First-principles data

HSE06 (partly with r²SCAN force constants) + T-matrix predicts that Tl at a substitutional site in silicon (defect charge of -1) (remark: not checked against measurements) has a resonant frequency of phonon–defect scattering of 1.8 THz.

DFT-r2SCAN gives an H atom (of a hydroxyl; nearest O at 0.966 and 2.40 Å; its O has Ga at 1.89 Å (which has 4 O), In at 2.22 Å (6 O)) at interstitial H (charge +1; as a hydroxyl; nearest metals Ga at 2.5 Å, In at 2.7 Å, In at 3.0 Å, In at 3.3 Å and Zn at 3.5 Å) in a-InGaZnO (In:Ga:Zn = 2:1:1) (remark: such values missed their lab check, which had only other elements; a learned potential made the glass) a ²H C_Q of 0.298 MHz and an electric-field-gradient (EFG) asymmetry η of 0.04.

DFT-r2SCAN predicts that the (110) APB in indium antimonide in No. 216 (with in-plane displacement from the ideal configuration, normal strain ε$_{⊥}$ = −3%, including work against constant σ$_{⊥}$, fault repeat distance 30 Å) (remark: not checked against measurements) has a calculated bandgap of the fault-free crystal of 0.064 eV.

a mean-field microkinetic model on r²SCAN+rVV10//rev-vdW-DF2 (worse than guessing on published processes) predicts that thermal ALD of Ru on Ru(0001) from Ru(MeCp)2, then O2, then NH3 (doses: 10 Pa for 2 s then 100 Pa for 10 s then 100 Pa for 10 s, with 5 s purges) (remark: this model missed its lab check; the model has no sink for the precursor's carbon, so any that stays limits growth; no growth of Ru, with solid RuO2 favoured; that may be false, as this functional puts deposition too far uphill) has a net Ru loading per cycle at T = 100 °C of 0.00 atoms/nm² and a net Ru loading per cycle at T = 200 °C of 0.00 atoms/nm².

LAK on r²SCAN geometries gives an O atom (bonded to 2 In and 2 Zn; 3.75 Å from the defect) at an O vacancy (charge 0; the missing O was bonded to 1 In, 1 Ga and 2 Zn; nearest metals Ga at 1.5 Å, In at 1.9 Å, Zn at 2.4 Å, Zn at 2.5 Å and Zn at 3.6 Å) in reduced-density amorphous InGaZnO$_{4}$ (ρ = 5.24 g cm⁻³) (remark: such values missed their lab check; a learned potential made the glass) a nuclear quadrupole coupling constant C_Q of ¹⁷O of -1.57 MHz.

DFT-HSE06 predicts that O vacancy with added H near the amorphous Al$_{2}$O$_{3}$/amorphous InGa$_{3}$Zn$_{2}$O$_{8}$ interface (a-InGa$_{3}$Zn$_{2}$O$_{8}$ side of interface 1, d = 4.9 Å) (remark: one site in one model; a metastable level; the glass itself may hold the carrier; the passivant doesn't stay bonded at the defect; this method missed its lab check) has a thermodynamic transition level ε(+2/+1) relative to the valence band maximum of amorphous InGa$_{3}$Zn$_{2}$O$_{8}$ of 2.36 eV.

DFT (LDA) gives P21/c Hf$_{0.5}$Zr$_{0.5}$O$_{2}$ with 6.25% of the cations replaced by Si (epitaxially strained to the (001) plane of the polar phase at +3% biaxial strain, in its own lowest-energy orientation, single Hf$_{15}$Zr$_{15}$Si$_{2}$O$_{64}$ SQS) (remark: not checked against measurements) a pseudocubic short-axis length of 5.051 Å, a middle pseudocubic lattice parameter of 5.129 Å and a maximum pseudocubic lattice parameter of 5.384 Å.

r²SCAN+rVV10 predicts that a slab model of the monoclinic HfO$_{2}$ (111) surface (P21/c, free-standing, 5 cation layers) (3 HCl(ads) per side per cell, cell area 49 Å²) (remark: not checked against measurements; sensitive to the arrangement of H; the k-mesh can miss a band edge) has a bulk-referenced EA on the higher-vacuum-level side of the slab of 3.73 eV and an E$_{vac}$ − E$_{CBM}$(bulk) at the face with the lower vacuum level of 3.67 eV.